First-principles data

Within r2SCAN+D3(BJ), SbTeBr (P3m1) (on the lattice of SbSeBr) is found to have a median photon energy hν for optical transitions of 3.280 eV. Within OFR2, AuCl3 (P21/c) is found to have a median photon energy hν for optical transitions of 4.155 eV.